BeAg2PbO4 [I-4] | optB88-vdW (remark: doubtful: it includes the strain energy of another functional's geometry) | E_form -1.12 eV/atom
GaB4P4Sb [I-4] | GGA-PBEsol | E_form -0.18 eV/atom
VWTaC3 [R3] | r²SCAN+SOC | E_form -0.20 eV/atom
Be4NaAs3 [P4/mmm] | GGA-PBEsol | E_form -0.19 eV/atom